Computed values

With HISS, we obtain for tetragonal CdIn2SnAs4 (cadmium indium tin arsenide) in I-42m, tetragonal a directionally averaged hole effective mass (harmonic mean) of 0.105 m0.
With DFT-LDA, we obtain for trigonal Sn2PtS4Se2 in P3m1, trigonal (remark: doubtful: it includes the strain energy of another functional's geometry) a formation enthalpy of -0.45 eV atom⁻¹.
Calculations on orthorhombic AuSnSb2 (gold tin antimonide) in Cmmm, orthorhombic (pressurized to 2 GPa) with PET-OMat-S (machine-learned potential) yield a lowest q = 0 optical phonon frequency ν_opt (minus sign if imaginary) of 57.68 cm-1.
With HSE, we obtain for monoclinic Pb3Se2Te in C2/c, monoclinic a calculated lowest direct bandgap of 0.949 eV.